[r2SCAN+SOC] AgAsSe3F6 in #12, mobile electrons: thermopower at room temperature for a doping level of 1e+18 cm⁻³ = -586 μV/K, thermopower at room temperature for a doping level of 1e+19 cm⁻³ = -389 μV/K, thermopower at room temperature for a doping level of 1e+20 cm⁻³ = -198 μV/K, thermopower at room temperature for a doping level of 1e+21 cm⁻³ = -56 μV/K
[HSE06+SOC] rock salt YAs, positive charge carriers (holes): thermopower at room temperature for a doping level of 1e+18 cm⁻³ = -12 μV/K, thermopower at room temperature for a doping level of 1e+19 cm⁻³ = -12 μV/K, thermopower at room temperature for a doping level of 1e+20 cm⁻³ = -9 μV/K, thermopower at room temperature for a doping level of 1e+21 cm⁻³ = 17 μV/K
[r2SCAN+SOC] Cs3VO(CO3)(O2)2 in #8, positive charge carriers (holes) (remark: The holes are so heavy that they may hop rather than move in bands, which the calculation assumes): thermopower at room temperature for a doping level of 1e+18 cm⁻³ = 780 μV/K, thermopower at room temperature for a doping level of 1e+19 cm⁻³ = 581 μV/K, thermopower at room temperature for a doping level of 1e+20 cm⁻³ = 382 μV/K, thermopower at room temperature for a doping level of 1e+21 cm⁻³ = 177 μV/K
[r2SCAN+SOC] K2B6H6 in Fm-3m, holes (remark: The holes are so heavy that they may hop rather than move in bands, which the calculation assumes): thermopower at room temperature for a doping level of 1e+18 cm⁻³ = 814 μV/K, thermopower at room temperature for a doping level of 1e+19 cm⁻³ = 615 μV/K, thermopower at room temperature for a doping level of 1e+20 cm⁻³ = 417 μV/K, thermopower at room temperature for a doping level of 1e+21 cm⁻³ = 219 μV/K
[HSE06 hybrid DFT] ErBi2O4I in P4/mmm, electrons: thermopower at room temperature for a doping level of 1e+18 cm⁻³ = -314 μV/K, thermopower at room temperature for a doping level of 1e+19 cm⁻³ = -136 μV/K, thermopower at room temperature for a doping level of 1e+20 cm⁻³ = -36 μV/K
[HSE06 hybrid DFT] lambda-PrBO3, mobile electrons: thermopower at room temperature for a doping level of 1e+18 cm⁻³ = -650 μV/K, thermopower at room temperature for a doping level of 1e+19 cm⁻³ = -452 μV/K, thermopower at room temperature for a doping level of 1e+20 cm⁻³ = -259 μV/K, thermopower at room temperature for a doping level of 1e+21 cm⁻³ = -92 μV/K
[HSE06+SOC] zinc platinum oxide (Zn2Pt3O8) in #12, mobile electrons: thermopower at room temperature for a doping level of 1e+18 cm⁻³ = -602 μV/K, thermopower at room temperature for a doping level of 1e+19 cm⁻³ = -405 μV/K, thermopower at room temperature for a doping level of 1e+20 cm⁻³ = -220 μV/K, thermopower at room temperature for a doping level of 1e+21 cm⁻³ = -85 μV/K
[HSE06+SOC] Tl2CdGeTe4 in #121, mobile electrons: thermopower at room temperature for a doping level of 1e+18 cm⁻³ = -471 μV/K, thermopower at room temperature for a doping level of 1e+19 cm⁻³ = -280 μV/K, thermopower at room temperature for a doping level of 1e+20 cm⁻³ = -122 μV/K, thermopower at room temperature for a doping level of 1e+21 cm⁻³ = -33 μV/K
[HSE06+SOC] BiTeSe in #12, mobile electrons: thermopower at room temperature for a doping level of 1e+18 cm⁻³ = -395 μV/K, thermopower at room temperature for a doping level of 1e+19 cm⁻³ = -212 μV/K, thermopower at room temperature for a doping level of 1e+20 cm⁻³ = -74 μV/K, thermopower at room temperature for a doping level of 1e+21 cm⁻³ = -53 μV/K
[r2SCAN+SOC] potassium aluminum oxide (K3AlO3) in #12, mobile electrons: thermopower at room temperature for a doping level of 1e+18 cm⁻³ = -394 μV/K, thermopower at room temperature for a doping level of 1e+19 cm⁻³ = -204 μV/K, thermopower at room temperature for a doping level of 1e+20 cm⁻³ = -64 μV/K
[HSE06+SOC] strontium tungsten oxide (SrWO4) in #125, mobile electrons: thermopower at room temperature for a doping level of 1e+18 cm⁻³ = -535 μV/K, thermopower at room temperature for a doping level of 1e+19 cm⁻³ = -339 μV/K, thermopower at room temperature for a doping level of 1e+20 cm⁻³ = -156 μV/K, thermopower at room temperature for a doping level of 1e+21 cm⁻³ = -49 μV/K
[r2SCAN+SOC] CH4N3Rb in #62, positive charge carriers (holes): thermopower at room temperature for a doping level of 1e+18 cm⁻³ = 623 μV/K, thermopower at room temperature for a doping level of 1e+19 cm⁻³ = 426 μV/K, thermopower at room temperature for a doping level of 1e+20 cm⁻³ = 234 μV/K, thermopower at room temperature for a doping level of 1e+21 cm⁻³ = 84 μV/K
[HSE06+SOC] Li4Ca2MgSi2N6 in #12, mobile electrons: thermopower at room temperature for a doping level of 1e+18 cm⁻³ = -506 μV/K, thermopower at room temperature for a doping level of 1e+19 cm⁻³ = -310 μV/K, thermopower at room temperature for a doping level of 1e+20 cm⁻³ = -132 μV/K, thermopower at room temperature for a doping level of 1e+21 cm⁻³ = -57 μV/K
[HSE06+SOC] quartz-type GaAsO4, mobile electrons: thermopower at room temperature for a doping level of 1e+18 cm⁻³ = -384 μV/K, thermopower at room temperature for a doping level of 1e+19 cm⁻³ = -195 μV/K, thermopower at room temperature for a doping level of 1e+20 cm⁻³ = -59 μV/K
[r2SCAN+SOC] Zn4O3S in I-42m, electrons: thermopower at room temperature for a doping level of 1e+18 cm⁻³ = -278 μV/K, thermopower at room temperature for a doping level of 1e+19 cm⁻³ = -111 μV/K, thermopower at room temperature for a doping level of 1e+20 cm⁻³ = -30 μV/K
[r2SCAN+SOC] R-Nb2O5 in C2/m, holes: thermopower at room temperature for a doping level of 1e+18 cm⁻³ = 673 μV/K, thermopower at room temperature for a doping level of 1e+19 cm⁻³ = 475 μV/K, thermopower at room temperature for a doping level of 1e+20 cm⁻³ = 280 μV/K, thermopower at room temperature for a doping level of 1e+21 cm⁻³ = 118 μV/K